r2SCAN run on L12 Ni3Mn in No. 221, isolated Ir solute atom (remark: it replaces Mn; with a chemical potential of -0.81 eV for the replaced atom) finished: solution energy relative to the elemental solute = -0.32 eV
r²SCAN with HSE06 band edges run on ZnBaP2O7 in No. 2, missing Ba atom (remark: further charges may be stable) finished: zero-phonon line energy E_ZPL for capture of an electron by the defect with charge -1 = 4.50 eV, reorganization energy for electron capture by the q = -1 defect = 1.40 eV, average phonon energy for electron capture in charge state -1 = 91 meV, classical activation energy for non-radiative electron capture by a centre of charge -1 = 1.72 eV, luminescence band maximum for radiative capture of an electron by the defect with charge -1 = 3.10 eV, full width at half maximum of the emission band at 300 K for electron capture at charge -1 = 0.87 eV
r2SCAN run on AgNO3 in No. 161, (11-20) facet, top layer O, then O and O finished: surface energy σ = 0.33 J m⁻²
r²SCAN with HSE06 band edges run on huntite-type HoAl3B4O12, missing Ho atom (remark: 4f levels left out) finished: transition level ε(3−/2−) measured from the VBM = 2.78 eV, transition level ε(3−/2−) measured down from the CBM = 4.74 eV
HSE06 run on ZnCaSrP2 in No. 36, Al on the Zn site finished: transition level ε(0/+) measured from the VBM = 0.97 eV, donor ionization energy (0/+) = 0.03 eV
HSE06 run on cubic GaAs, Si on the As site finished: spin magnetic moment in the -1 charge state = 0 Bohr magnetons
r²SCAN with HSE06 band edges run on alpha-ZnP2, Se on the P site, 8b site (0.01, 0.02, 0.37), under growth conditions most favorable to the defect finished: midgap formation energy = 1.35 eV
r2SCAN run on Ru5Ta3B2 in No. 127, (110) facet, top layer half a plane of Ru, then B finished: work function = 4.15 eV
r2SCAN run on Fe2TbSi2 in No. 139, (001) facet, top layer Tb, then Si finished: work function = 2.58 eV
r2SCAN run on Mg4CuO5 in No. 12 finished: E above hull = 37 meV per atom, cohesive energy Ec = 4.99 eV/atom, density ρ = 4.26 g/cm^3
HSE06 run on Ag3N5O6 in No. 36, (100) facet, top layer AgN3, then O, from the bulk band edges finished: electron affinity = 2.85 eV
PBE0 run on InGaZnO4 in P2/m, N on O's site next to Zn on Ga's site, an ordered alloy finished: pairing energy ((N_O-Zn_Ga)′ from N_O^× + Zn_Ga′, positive means attraction) = -0.15 eV, pairing energy ((N_O-Zn_Ga)′′ from N_O′ + Zn_Ga′, positive means attraction) = -0.65 eV
r2SCAN run on Zr3SnO8 in I-42m, (001) surface, ending in 2 O over 2 Zr, from the bulk band edges finished: ionisation energy = 8.09 eV
r²SCAN+rVV10 with HSE06 band edges run on SnGa4Sb2Se in No. 121, N on the Sn site, under the most favorable growth conditions for the defect finished: midgap formation energy = 2.83 eV
r2SCAN run on alpha-Cu2P2O7, (110) facet, top layer 3 O, then Cu, from the bulk band edges finished: ionisation energy = 6.81 eV
r2SCAN run on RhNiSr3O6 in No. 167, (11-20) facet, top layer 2 Sr, then 2 O finished: work function = 2.41 eV
r²SCAN+U run on BaCrF5 in P212121, (010) surface, ending in half a plane of F over BaCrF, F, half a plane of F and F finished: outward displacement of the outermost F atoms relative to the slab centre = -0.27 Å
r2SCAN run on AuBiOTe in No. 129, (001) facet, top layer half a plane of Au, then Te finished: mean of the two principal surface stresses (tension positive) = -4.1 N/m
HSE06 run on C17H10AgF5N4O2 in No. 2, missing N atom finished: transition level ε(0/+) measured from the VBM = 0.19 eV, donor ionization energy (0/+) = 2.64 eV, acceptor ionization energy (−/0) = 1.81 eV, transition level ε(−/0) measured down from the CBM = 1.02 eV
r2SCAN run on In2PbS4 in No. 62, (100) facet, top layer S, then In finished: surface energy σ = 0.40 J m⁻²
r2SCAN run on zinc-blende ZnS, Zr_i diffusion, q = +2 (remark: this method missed its lab check) finished: migration energy for three-dimensional diffusion = 0.74 eV
r2SCAN run on Ir2CaBa3O9 in No. 164, (01-12) facet, top layer half a plane of O, then BaIr finished: mean of the two principal surface stresses (tension positive) = 0.3 N/m
r2SCAN run on NdSeF in No. 129, (001) facet, top layer Se, then Nd (remark: 4f levels left out) finished: computed surface band gap = 1.37 eV
HSE06 run on stannite CdCu2GeTe4, (110) facet, top layer CdGeTe2, then Te, from the bulk band edges finished: electron affinity = 4.76 eV